Computed values

Formula  Symmetry  Case  Functional  Result
MoNbN<sub>2</sub>  P-3m1  -  DFT (PBE)  lowest optical phonon frequency at Γ (imaginary shown as negative) 187.9 cm-1
Ta<sub>2</sub>SiC  P4/mmm  -  DFT (PBE)  volume per atom 14.2 Å3/atom
Ni<sub>3</sub>Pt  C2/m  no spin  AM05  energy with respect to the ferromagnetically initialized state 42.40 meV per Ni atom
La<sub>4</sub>N<sub>3</sub>F<sub>3</sub>  P2/m  -  PET-MAD-S 1.6 (machine-learned potential)  lowest optical phonon frequency at Γ (imaginary shown as negative) -70.07 cm-1